Calculated properties

Crystal  Symmetry  System  Theory  Result
PuS  R-3m  (0001) surface, ending in half a plane of Pu over S  r²SCAN  surface relaxation Δz of the outer Pu atoms (relative to the slab center, outward positive) -0.16 angstrom
L10 CuAu  -  (001) surface plane, outermost layer half a layer of Au, subsurface Cu  r²SCAN  surface relaxation Δz of the outer Au atoms (relative to the slab center, outward positive) -0.29 angstrom
orthorhombic YRh₄Si₂  Pnma, No. 62  (101) surface plane, outermost layer Si, subsurface Rh  r²SCAN  surface relaxation Δz of the outer Si atoms (relative to the slab center, outward positive) -0.32 angstrom
hexagonal EuCdSn  P6₃mc, No. 186  (10-10) surface plane, outermost layer half a layer of Eu, subsurface CdSn  r²SCAN  surface relaxation Δz of the outer Eu atoms (relative to the slab center, outward positive) -0.23 angstrom
hexagonal ZrPt₃Al₂  P6₃/mmc, No. 194  (0001) surface plane, outermost layer half a layer of Pt, subsurface Al  r²SCAN  surface relaxation Δz of the outer Pt atoms (relative to the slab center, outward positive) -0.44 angstrom
tetragonal Y₁₁In₆Ge₄  I4/mmm, No. 139  (101) surface plane, outermost layer 2 In, subsurface Y  r²SCAN  surface relaxation Δz of the outer In atoms (relative to the slab center, outward positive) -0.31 angstrom
NiAs-type AlAs  P6₃/mmc, No. 194  (10-10) surface plane, outermost layer As, subsurface 2 Al  r²SCAN  surface relaxation Δz of the outer As atoms (relative to the slab center, outward positive) 0.34 angstrom
AlPO₄-31  R-3, No. 148  (02-21) surface plane, outermost layer half a layer of O, subsurface O, half a layer of O and O  r²SCAN  surface relaxation Δz of the outer O atoms (relative to the slab center, outward positive) -0.47 angstrom
Ba5(PO4)3F  P63/m  (11-20) surface, ending in half a plane of Ba4F2 over O  r²SCAN  surface relaxation Δz of the outer F atoms (relative to the slab center, outward positive) -0.22 angstrom
monoclinic Bi₂OS₂  C2/m, No. 12  (100) surface plane, outermost layer S, subsurface Bi  r2SCAN+rVV10  surface relaxation Δz of the outer S atoms (relative to the slab center, outward positive) -0.03 angstrom
Ca5Ga2Sb6  Pbam  (100) surface, ending in Ca (out of CaGa) over Ga (out of CaGa) and Sb  r2SCAN+rVV10  surface relaxation Δz of the outer Ca atoms (relative to the slab center, outward positive) -0.43 angstrom
WMo3  Fm-3m  (110) surface, ending in WMo3 over WMo3  r²SCAN  surface relaxation Δz of the outer W atoms (relative to the slab center, outward positive) -0.11 angstrom; surface relaxation Δz of the outer Mo atoms (relative to the slab center, outward positive) -0.08 angstrom
orthorhombic Ba₅Se₄S  Immm, No. 71  (001) surface plane, outermost layer half a layer of BaS, subsurface BaSe  r2SCAN+rVV10  surface relaxation Δz of the outer S atoms (relative to the slab center, outward positive) -0.21 angstrom; surface relaxation Δz of the outer Ba atoms (relative to the slab center, outward positive) -0.17 angstrom
rhombohedral Ca₂MnPt₃  R-3m, No. 166  (10-11) surface plane, outermost layer half a layer of Pt, subsurface Ca  r²SCAN  surface relaxation Δz of the outer Pt atoms (relative to the slab center, outward positive) -0.16 angstrom
monoclinic La₆P₃SeS₂  C2/m, No. 12  (11-2) surface plane, outermost layer La₆P₃SeS₂, subsurface La₆P₃SeS₂  r2SCAN+rVV10  surface relaxation Δz of the outer La atoms (relative to the slab center, outward positive) -0.13 angstrom; surface relaxation Δz of the outer P atoms (relative to the slab center, outward positive) 0.01 angstrom; surface relaxation Δz of the outer S atoms (relative to the slab center, outward positive) 0.00 angstrom; surface relaxation Δz of the outer Se atoms (relative to the slab center, outward positive) 0.17 angstrom
Mg₂Ni₃Si Laves phase  -  (0001) surface plane, outermost layer half a layer of Si, subsurface Mg  r²SCAN  surface relaxation Δz of the outer Si atoms (relative to the slab center, outward positive) -0.13 angstrom
Ti4TaN4  I4/m  (001) surface, ending in Ti4TaN4 over Ti4TaN4  r²SCAN  surface relaxation Δz of the outer Ti atoms (relative to the slab center, outward positive) -0.13 angstrom; surface relaxation Δz of the outer N atoms (relative to the slab center, outward positive) 0.09 angstrom; surface relaxation Δz of the outer Ta atoms (relative to the slab center, outward positive) -0.06 angstrom
monoclinic HfTe₃  P2₁/m, No. 11  (100) surface plane, outermost layer Te, subsurface Te and Hf  r2SCAN+rVV10  surface relaxation Δz of the outer Te atoms (relative to the slab center, outward positive) 0.18 angstrom
C49 TiGe₂  -  (001) surface plane, outermost layer half a layer of TiGe₂, subsurface TiGe₂  r²SCAN  surface relaxation Δz of the outer Ti atoms (relative to the slab center, outward positive) -0.26 angstrom; surface relaxation Δz of the outer Ge atoms (relative to the slab center, outward positive) 0.03 angstrom
W2C  Pbcn  (001) surface, ending in half a plane of C over W  r²SCAN  surface relaxation Δz of the outer C atoms (relative to the slab center, outward positive) -0.13 angstrom
KGaCr2O8  C2/m  (001) surface, ending in half a plane of K over O  r²SCAN  surface relaxation Δz of the outer K atoms (relative to the slab center, outward positive) -0.24 angstrom
orthorhombic Ba₂ZnS₃  Pnma, No. 62  (101) surface plane, outermost layer half a layer of Zn, subsurface 2 S  r2SCAN+rVV10  surface relaxation Δz of the outer Zn atoms (relative to the slab center, outward positive) -0.51 angstrom
1T''-VTe₂  -  (10-1) surface plane, outermost layer Te, subsurface V  r2SCAN+rVV10  surface relaxation Δz of the outer Te atoms (relative to the slab center, outward positive) -0.07 angstrom
orthorhombic MgPtSi  Pnma, No. 62  (101) surface plane, outermost layer Mg₂Si, subsurface Pt  r²SCAN  surface relaxation Δz of the outer Si atoms (relative to the slab center, outward positive) -0.12 angstrom
Zr2Zn  I4/mmm  (103) surface, ending in Zr2Zn over Zr2Zn  r²SCAN  surface relaxation Δz of the outer Zr atoms (relative to the slab center, outward positive) -0.11 angstrom; surface relaxation Δz of the outer Zn atoms (relative to the slab center, outward positive) 0.04 angstrom
PdAsSe  P213  (210) surface, ending in As over As and 2 Pd  r²SCAN  surface relaxation Δz of the outer As atoms (relative to the slab center, outward positive) -0.30 angstrom
orthorhombic Tm₂NiSn₆  Cmmm, No. 65  (001) surface plane, outermost layer half a layer of Tm₂Sn₂, subsurface NiSn₄  r²SCAN  surface relaxation Δz of the outer Tm atoms (relative to the slab center, outward positive) -0.33 angstrom; surface relaxation Δz of the outer Sn atoms (relative to the slab center, outward positive) -0.10 angstrom
cubic perovskite CsHgF3  Pm-3m  (210) surface, ending in half a plane of CsF over HgF2  r²SCAN  surface relaxation Δz of the outer Cs atoms (relative to the slab center, outward positive) -0.24 angstrom; surface relaxation Δz of the outer F atoms (relative to the slab center, outward positive) -0.19 angstrom
K2S2O8  P-1  (010) surface, ending in O over K  r²SCAN  surface relaxation Δz of the outer O atoms (relative to the slab center, outward positive) -0.07 angstrom
full-Heusler ScPd₂Pb  -  (100) surface plane, outermost layer half a layer of Pd, subsurface ScPb  r²SCAN  surface relaxation Δz of the outer Pd atoms (relative to the slab center, outward positive) -0.38 angstrom
HP2-SiS₂  -  (111) surface plane, outermost layer S, subsurface Si and 4 S  r²SCAN  surface relaxation Δz of the outer S atoms (relative to the slab center, outward positive) 0.23 angstrom
orthorhombic Ba₂BiAlS₅  Cmc2₁, No. 36  (010) surface plane, outermost layer S, subsurface Bi  r2SCAN+rVV10  surface relaxation Δz of the outer S atoms (relative to the slab center, outward positive) -0.10 angstrom